Calculated properties

## hydroxylated monoclinic ZrO2(-111), with 4.5 bridging OH per nm², surface Zr atom (bonded to 6 O, and to As of the adsorbate; 1.6 Å below the adsorbate-free surface's top heavy atom) beside intact adsorbed AsH3, coverage 0.75 per nm²
PBEsol ΔSCF on r2SCAN+rVV10 geometries results
remark: its lab check passed, but had no case like this; its calibration, in a metal, may not carry over; less sure for a transition metal in a compound
core-level Zr 3d5/2 binding energy (from the vacuum level of the adsorbate-free surface, calibrated to one measured line): 185.54 eV